DFT results

Mg-W co-doped wurtzite GaN with 6.25% Mg and 2.08% W on the cation sites (σ = 0, single SQS configuration, Ga44Mg3WN48) was studied in r²SCAN (remark: the same calculation in r2SCAN+rVV10 missed its lab check), where its high-frequency dielectric constant perpendicular to the c axis equals 5.47 and its ε_∞ parallel to c equals 5.68.
Within HSE06 (partly with r²SCAN force constants) + T-matrix and Boltzmann transport, a vacancy on the N sublattice of wurtzite gallium(III) nitride in P63mc, no. 186 (defects of charge +1, no scattering by free electrons or holes, mean over crystal directions) (remark: the same calculation in r2SCAN missed its lab check on dopants that give free carriers; the defect's scattering is probably a little low; a lower structure may have been missed; this charge state may not be the stable one) is found to have a lattice contribution to the thermal conductivity at 300 K with 1 × 10¹⁷ defects per cm³ of 238 W/m·K, a lattice component of the thermal conductivity at 300 K with 1 × 10¹⁸ defects per cm³ of 230 W/m·K, a κ_ph (T = 300 K, n_def = 1 × 10¹⁹ cm⁻³) of 187 W/m·K, a lattice contribution to the thermal conductivity at 300 K with 1 × 10²⁰ defects per cm³ of 98.0 W/m·K and a phonon heat conductivity for 1 × 10²¹ defects per cubic centimeter at 300 K of 37.0 W/m·K.
Within HSE06, Cr at an interstitial site in monoclinic hafnium dioxide (each chemical potential set to the energy per atom of the pure element) (remark: a lower state may be missing; a hybrid suits this metal reservoir poorly; not checked against measurements) is found to have a formation energy for E_F in the middle of the band gap of 1.16 eV, an equilibrium charge state for a mid-gap Fermi level of 2 e, a charge-state +4 formation energy (E_F at the VB maximum) of -7.07 eV, a charge-state +3 formation energy (E_F at the VB maximum) of -6.52 eV, a charge-state +2 formation energy (E_F at the VB maximum) of -4.52 eV and a charge-state +1 formation energy (E_F at the VB maximum) of -0.66 eV.
an N dangling bond (backed by three Ga) with S in place of the N near the interface of Al2O3 on Al0.25Ga0.75N(0001) (1.2 Å into the Al0.25Ga0.75N from its (000-1) nitrogen-face interface with Al2O3 (interface 2)) was studied in r²SCAN (remark: one site in one model; shallow levels aren't counted), where its stable charge state q for E_F anywhere in the Al0.25Ga0.75N band gap equals 0.00 e.
Within r²SCAN+rVV10, one zinc atom on an unsupported hexagonal BN monolayer with a 21.8° tilt boundary of five- and seven-membered rings, with B-B bonds (remark: not checked against measurements) is found to have a through-layer migration barrier for an atom landing on the upper face, relative to its landing site of 4.84 eV and a ΔE‡ for upward passage through the sheet, relative to the landing site on the lower face of 4.82 eV.
Within DD-PBE0, one added water molecule (whole or as two hydroxyls) in amorphous In-Zn oxide (In:Zn = 1:3) (at a site beside a void where it rests at charge 0 as two hydroxyls, with O bonded to Zn at 1.95 Å, Zn at 2.09 Å, Zn at 2.13 Å, and O bonded to Zn at 2.01 Å, In at 2.19 Å, Zn at 2.46 Å) (remark: a learned potential made the glass; not checked against measurements, and a related check on crystals missed; one site in one model; includes a lasting rearrangement of the glass) is found to have an E_2OH − E_molecule of -0.71 eV.
Zn migration by the vacancy mechanism in hexagonal La2O3 in P-3m1 (path: the lowest for long-range travel within one plane, on La's site, paired with a vacancy of La, charge -4) was studied in GGA-PBEsol (remark: the pair may not be bound; a rival form or path lies close; not checked against measurements), where its lowest principal value of the elastic dipole difference, saddle point minus orientation-averaged ground state (positive = expansive) equals -6.1 eV, its intermediate principal component of the activation elastic dipole, saddle point minus orientation-averaged ground state (positive if it expands the crystal) equals -0.4 eV and its highest principal value of the activation elastic dipole tensor (saddle point minus orientation-averaged ground state, positive for expansion) equals 11.4 eV.
one rhodium atom on an unsupported 1T-phase PtSe2 monolayer with one selenium vacancy on the upper side was studied in rev-vdW-DF2 on r²SCAN+rVV10 geometries (remark: the same calculation in r2SCAN+rVV10 missed its lab check), where its penetration transition-state energy vs. free atom equals -2.99 eV and its saddle-point energy for permeation through the sheet, relative to an adatom on the pristine sheet equals 0.35 eV.
Within PBE0-D3(BJ)//ωB97X-D3(BJ), the gas-phase dissociative ionization e⁻ + V(OMe)4 → V(OMe)3 + OCH3⁺ (rearranged) + 2 e⁻ (remark: not checked against measurements) is found to have a thermochemical onset at 0 K of 10.72 eV.
the reaction of WO2Cl2 with SiH4 to form WO2(SiH3)Cl and HCl in the gas phase was studied in ωB97M-V//ωB97X-D3(BJ), where its Eckart tunnelling factor κ at 100 °C for the highest TS equals 1.3, its Eckart tunnelling factor κ at 200 °C for the highest TS equals 1.2, its Eckart tunnelling factor κ at 300 °C for the highest TS equals 1.1 and its Eckart tunnelling factor κ at 400 °C for the highest TS equals 1.1.
Within LAK on r²SCAN geometries, an O atom (neighbours Ga at 1.85 Å (which has 4 O), Zn at 1.92 Å (4 O), Zn at 2.15 Å (4 O), Zn at 2.19 Å (4 O); 3.6 Å from the defect) at an O vacancy holding one H (charge -1; as H on metal; the missing O was bonded to 1 In, 1 Ga and 1 Zn; nearest metals Ga at 1.8 Å, Zn at 2.0 Å, In at 2.5 Å, Zn at 3.0 Å and Zn at 3.3 Å) in amorphous mixed oxide of indium, gallium and zinc in the atomic proportions 2:1:2 (remark: such values missed their lab check; a learned potential made the glass; it may ionize in a larger cell; metals trap two of the electrons, and in HSE06 such forms are almost never as stable as charge +1; includes a lasting rearrangement of the glass) is found to have a C_Q (e²qQ/h) of ¹⁷O of -3.15 MHz and a quadrupolar asymmetry parameter η_Q of 0.23.
MoO2Br surface species on an MoSi2(112) slab (tetragonal, Si-terminated) was studied in optB88-vdW//rev-vdW-DF2 (remark: the same calculation in rev-vdW-DF2 missed its lab check on binding energies; the surface itself rearranges), where its G_ads (harmonic), 10 Pa, 200 °C equals -3.34 eV, its G_ads (harmonic), 10 Pa, 300 °C equals -3.04 eV and its G_ads (harmonic), 10 Pa, 400 °C equals -2.74 eV.
Within HSE06 (partly with r²SCAN force constants) + T-matrix and Boltzmann transport, In-site Pb in ZB indium(III) phosphide (defect charge +1, carrier-phonon scattering not included) (remark: the same calculation in r2SCAN missed its lab check on dopants that give free carriers; the defect's scattering is probably a little low) is found to have a n_defect for a 10% reduction in κ_L at 300 K of 3.2e+18 cm⁻³ and a n_defect for a 50% reduction in κ_L at 300 K of 6.6e+19 cm⁻³.
Within HSE06, H interstitial in amorphous In-Ga-Zn-O (In:Ga:Zn = 5:1:3) (Fermi energy at E_C, chemical potential set by ½H2) (remark: a learned potential made the glass; not checked against measurements) is found to have a site-to-site standard deviation of the formation energy in charge state +1 of 0.26 eV and a standard deviation of E_form across sites for q = -1 (only the hydride included at q = -1) of 0.21 eV.
The reaction [C6H5O]* + MoCl5 → Cl* + [C6H5O]MoCl4* at a full inhibitor layer of phenol (bound by phenol → C6H5O* + ½ H2; 2.6 per nm²) on clean Mo(110) surface (slab cell with a surface area of 1.54 nm²) was studied in r²SCAN+rVV10, where its reacting Mo–O bond distance at the saddle point equals 2.25 angstrom, its min of the two reacting Mo-Cl distances at the TS equals 2.54 angstrom and its larger reactive Mo-Cl separation at the transition state equals 3.05 angstrom.
the reaction WOCl4* + H* → WOCl3* + HCl* on Si-terminated tetragonal WSi2(112) was studied in harmonic transition-state theory on r²SCAN+rVV10//rev-vdW-DF2 (remark: the same calculation in rev-vdW-DF2 missed its lab check on barriers; the surface itself rearranges; the saddle is only one stage's, and another may be higher; a lower path, on which other bonds change too, may exist; the barrier may be far too high, as the path may not begin at the reactant's lowest pose; DFT didn't follow the whole path), where its log10 of the site-normalized backward rate constant in s⁻¹ at unit coverages, 300 °C equals -0.7.
Within RPBE, the fcc Cu(111) / 2 atomic planes of rock-salt TiN(001) / fcc Cu(111) junction (listed from the bottom up, matched at 5:3:5 surface cells, strained by up to 2.3%, each crystal's close-packed rows turned from the last one's by 14° then 14°, the two leads aligned) (remark: the same calculation in r2SCAN missed its lab check; an idealized interface) is found to have an interface work of adhesion, TiN/top Cu of 0.89 J m⁻².
the gas-phase dissociative ionization e⁻ + PhCF3 → C7H4F3⁺ (SMILES FC(F)(F)c1[c]cccc1) + H + 2 e⁻ (parent molecule: trifluoromethylbenzene) was studied in B2GP-PLYP-D3(BJ)//ωB97X-D3(BJ) (remark: this method's mean absolute error is over its lab check's limit), where its thermochemical onset at 0 K equals 13.56 eV.
one Rh atom on substrate-free monolayer 1H-WS2 with one vacant W site was studied in HSE06+rVV10 on r²SCAN+rVV10 geometries (remark: not checked against measurements; a trap on the path costs more to leave; leaving the opening costs more; this method shows no barrier at that structure), where its out-of-plane migration barrier through the layer from the landing site equals -0.01 eV.
An O atom (bonded to 1 In and 2 Ga; 3.44 Å from the defect) at an O vacancy holding one H (charge -1; as H on metal; the missing O was bonded to 1 In, 2 Ga and 1 Zn; nearest metals Zn at 1.8 Å, Ga at 2.2 Å, Ga at 2.4 Å, In at 2.5 Å and Ga at 2.9 Å) in amorphous InGaZnO4 was studied in LAK on r²SCAN geometries (remark: such values missed their lab check; a learned potential made the glass; it may ionize in a larger cell; metals trap two of the electrons, and in HSE06 such forms are almost never as stable as charge +1; includes a lasting rearrangement of the glass), where its C_Q (e²qQ/h) of ¹⁷O equals 3.15 MHz.
Ge–H bond cleavage by F⁻ in the germanium cluster model GeH(GeH3)2–H in aqueous solution (3 additional explicit water molecules, 1 M etchant, direct pathway without adduct formation) was studied in ωB97M-V/C-PCM//B3LYP-D4 (remark: this method missed its lab check), where its Gibbs free energy of the reactant complex relative to the separated reactants at 25 °C equals 46.1 kJ mol⁻¹, its free energy barrier measured from the isolated reactants at 25 °C for forming Ge–F and breaking Ge–H with H transfer equals 174.4 kJ mol⁻¹ and its relative free energy of the product complex (PC) at 25 °C, with the sum of the isolated reactants set to zero equals 52.4 kJ mol⁻¹.
The reaction [C2H3O2]* + MoF6 → F* + [C2H3O2]MoF5* at a full inhibitor layer of acetic acid (bound by AcOH → C2H3O2* + ½ H2; 7.4 per nm²) on clean W(110) surface (slab cell with a surface area of 1.48 nm²) was studied in optB88-vdW//r²SCAN+rVV10 (remark: not checked against measurements; the adsorbed precursor is ionized, so this holds only at about one per cell), where its activation energy from the adsorbed state equals 3.42 eV.
Within RPBE on rescaled r²SCAN geometries, a freestanding 1.51-nm-diameter nanowire oriented along the [2-1-10] direction of ruthenium metal in P63/mmc, no. 194 (36 atoms per unit cell, T = 300 K, transport along the wire axis) (remark: not checked against measurements; functionals differ widely on its moments; its moments gain little, and may vanish with more k-points; the k-mesh may miscount a channel) is found to have a ballistic conductance G_b of 32.7 G₀, a Sharvin conductance per unit cross section G_Sh/A of 1.38 ×10¹⁵ S/m², a ballistic conductance per area normalized to the bulk value of 0.962 and a conductivity normalised by its bulk value at the same constant τ of 0.627.
One He atom in amorphous hydrogenated silicon carbonitride (a-SiCN:H) containing 39 at.% hydrogen (Si36N22C28H54 model) (closest guest–host pair He···H at 2.24 Å, in one cell's bottleneck centred 2.11 Å from the nearest atom of the glass without the guest) was studied in r²SCAN on r²SCAN+rVV10 geometries (remark: not checked against measurements; the glass is a bond-switching model), where its permeation barrier (highest point on the lowest-barrier path through the glass, relative to the free gas) equals 0.09 eV and its overall diffusion barrier along the optimal minimum-energy path (MEP) through the glass, referenced to the lowest-energy site equals 0.09 eV.